DFT results

Within ωB97M-V//ωB97X-D3(BJ), gaseous Ta(OEt)5 (name: pentaethoxotantalum) (remark: the ion is at best metastable) is found to have a contribution of tantalum 5d atomic orbitals to the molecular orbital holding the excess electron in the relaxed anion of 78 %, a contribution of oxygen 2p atomic orbitals to the molecular orbital holding the excess electron in the relaxed anion of 10 %, a portion of the geometry-optimised anion's extra-electron orbital falling outside the shells occupied in the free atoms of 6 % and an rms radius of the anion orbital holding the extra electron after geometry relaxation of 1.5 Å.
gaseous TaCl3I (name: trichloroiodotantalum) was studied in ωB97M-V//ωB97X-D3(BJ), where its contribution of tantalum 5d atomic orbitals to the molecular orbital holding the excess electron in the relaxed anion equals 70 %, its contribution of chlorine 3p atomic orbitals to the molecular orbital holding the excess electron in the relaxed anion equals 16 %, its contribution of iodine 5p atomic orbitals to the molecular orbital holding the excess electron in the relaxed anion equals 8 %, its portion of the geometry-optimised anion's extra-electron orbital falling outside the shells occupied in the free atoms equals 7 % and its rms radius of the anion orbital holding the extra electron after geometry relaxation equals 1.8 Å.
Within ωB97M-V//ωB97X-D3(BJ), gaseous TaO(NH2)3 (name: triamidooxotantalum) (remark: the ion is at best metastable) is found to have a contribution of tantalum 5d atomic orbitals to the molecular orbital holding the excess electron in the relaxed anion of 67 %, a contribution of tantalum 6s atomic orbitals to the molecular orbital holding the excess electron in the relaxed anion of 14 %, a contribution of hydrogen 1s atomic orbitals to the molecular orbital holding the excess electron in the relaxed anion of 8 %, a portion of the geometry-optimised anion's extra-electron orbital falling outside the shells occupied in the free atoms of 5 % and an rms radius of the anion orbital holding the extra electron after geometry relaxation of 1.9 Å.
Within ωB97M-V//ωB97X-D3(BJ), gaseous TaO2I (name: iododioxotantalum) is found to have a contribution of tantalum 5d atomic orbitals to the molecular orbital holding the excess electron in the relaxed anion of 53 %, a contribution of tantalum 6s atomic orbitals to the molecular orbital holding the excess electron in the relaxed anion of 35 %, a contribution of oxygen 2p atomic orbitals to the molecular orbital holding the excess electron in the relaxed anion of 4 %, a portion of the geometry-optimised anion's extra-electron orbital falling outside the shells occupied in the free atoms of 6 % and an rms radius of the anion orbital holding the extra electron after geometry relaxation of 1.7 Å.
gaseous TaCl2Br3 (name: tribromodichlorotantalum) was studied in ωB97M-V//ωB97X-D3(BJ), where its contribution of tantalum 5d atomic orbitals to the molecular orbital holding the excess electron in the relaxed anion equals 68 %, its contribution of bromine 4p atomic orbitals to the molecular orbital holding the excess electron in the relaxed anion equals 18 %, its contribution of chlorine 3p atomic orbitals to the molecular orbital holding the excess electron in the relaxed anion equals 8 %, its portion of the geometry-optimised anion's extra-electron orbital falling outside the shells occupied in the free atoms equals 6 % and its rms radius of the anion orbital holding the extra electron after geometry relaxation equals 1.8 Å.
Within ωB97M-V//ωB97X-D3(BJ), gaseous TaCl4I (name: tetrachloroiodotantalum) is found to have a contribution of tantalum 5d atomic orbitals to the molecular orbital holding the excess electron in the relaxed anion of 67 %, a contribution of chlorine 3p atomic orbitals to the molecular orbital holding the excess electron in the relaxed anion of 18 %, a contribution of iodine 5p atomic orbitals to the molecular orbital holding the excess electron in the relaxed anion of 8 %, a portion of the geometry-optimised anion's extra-electron orbital falling outside the shells occupied in the free atoms of 7 % and an rms radius of the anion orbital holding the extra electron after geometry relaxation of 1.8 Å.
gaseous TaCl3 (name: tantalum trichloride) was studied in ωB97M-V//ωB97X-D3(BJ) (remark: a ground state's spin is unsure), where its contribution of tantalum 5d atomic orbitals to the molecular orbital holding the excess electron in the relaxed anion equals 83 %, its contribution of chlorine 3p atomic orbitals to the molecular orbital holding the excess electron in the relaxed anion equals 13 %, its portion of the geometry-optimised anion's extra-electron orbital falling outside the shells occupied in the free atoms equals 5 % and its rms radius of the anion orbital holding the extra electron after geometry relaxation equals 1.5 Å.
gaseous TaO2(OH) (name: hydroxodioxotantalum) was studied in ωB97M-V//ωB97X-D3(BJ), where its contribution of tantalum 5d atomic orbitals to the molecular orbital holding the excess electron in the relaxed anion equals 42 %, its contribution of tantalum 6s atomic orbitals to the molecular orbital holding the excess electron in the relaxed anion equals 41 %, its contribution of oxygen 2p atomic orbitals to the molecular orbital holding the excess electron in the relaxed anion equals 5 %, its portion of the geometry-optimised anion's extra-electron orbital falling outside the shells occupied in the free atoms equals 11 % and its rms radius of the anion orbital holding the extra electron after geometry relaxation equals 1.7 Å.